First-principles data

Task: estimate the r2SCAN result for a Zn atom (bonded to 5 O; 3.89 Å from the defect) at an O vacancy (charge +2; the missing O was bonded to 2 In, 1 Ga and 1 Zn; nearest metals Zn at 2.0 Å, In at 2.4 Å, Ga at 2.6 Å, In at 2.8 Å and Zn at 3.2 Å) in amorphous InGaZnO4 (cooled at 3 K/ps) (remark: not checked against measurements; a learned potential made the glass; without the cell's charged background, about 0.2 eV higher per unit of positive charge; with the core hole its sign may differ).
Answer: initial-state Zn 1s binding-energy shift (relative to its element's mean in the defect-free film) -0.20 eV and initial-state Zn 1s binding-energy shift (relative to the same atom without the defect) -0.05 eV